{"formula": "K3In2Br5", "sg": "I4/mmm, No. 139", "case": "-2.4% biaxial strain parallel to (100)", "xc": "DFT (PBEsol)", "V/N [Å³/atom]": 33.8}
{"formula": "RbLiAuBr4", "sg": "Pmmm", "xc": "r2SCAN meta-GGA", "density of states within about 0.2 eV of the Fermi energy [states/eV per atom]": 0.256}